Computed values

## HLiO3PTl in No. 5
hybrid DFT (HSE06) results
calculated monolayer energy gap: 5.07 eV

## monoclinic HfO2 in No. 14, Ar_i migration, q = 0
DFT (r2SCAN) results
migration energy barrier E_m parallel to the (1 0 0) plane: 2.50 eV
upper-bound estimate of the three-dimensional migration energy barrier: 2.74 eV

## (112)-oriented AlAuTa2 surface in No. 139, outermost layer AlAuTa2, subsurface AlAuTa2
DFT (r2SCAN) results
outward relaxation of surface Ta atoms relative to the slab center: -0.06 angstrom
outward relaxation of surface Au atoms relative to the slab center: -0.02 angstrom
outward relaxation of surface Al atoms relative to the slab center: 0.11 angstrom

## 2H-MoS2, defect pair of a niobium-on-molybdenum substitution and a selenium-on-sulfur substitution (Nb_Mo–Se_S)
hybrid DFT (HSE06) results
remark: shallow levels aren't counted
stable charge state for all Fermi levels in the gap: -1 e